With HSE12s, we obtain for a (10-10)-oriented surface of PdNbSi (P-62m) (3.7 Å thick film) a computed VBM–CBM gap of 0.00 eV. With rev-vdW-DF2, we obtain for W substituting for In in β-InSe (P63/mmc) (1 in 16) (remark: doubtful: the moment doesn't fit the electron count, so bands are partly filled on this k-mesh) a net spin magnetic moment per cell of 0.556 μ_B and a largest on-site spin moment of 0.361 μ_B.